Simulation summary

Q: What does RPBE give for +2% strained Os(0001) at 100 Pa and 75 °C?
A: The lowest ΔE for place exchange with the second layer is 0.00 eV, the E_act for O + H is 1.67 eV and the Ea(OH + H) is 0.86 eV.

Q: What does PBE give for the (111) facet of Cu (400 °C, 10000 Pa)?
A: The lowest ΔE for place exchange with the second layer is 0.00 eV, the E_act for O + H is 1.13 eV and the log₁₀ of the cleaning time t_clean in s is -3.57.

Task: estimate the PBE result for the Pt/Pd/Pt(111) sandwich structure.
Answer: lowest ΔE for place exchange with the second layer 0.04 eV, deviation of OH above the scaling line 0.34 eV, overpotential for the oxygen reduction reaction 0.697 V and HER overpotential 0.31 V

Q: What does RPBE give for the Cu₃Ni/Ni(111) surface?
A: The lowest ΔE for place exchange with the second layer is 0.28 eV and the deviation of OH above the scaling line is -0.10 eV.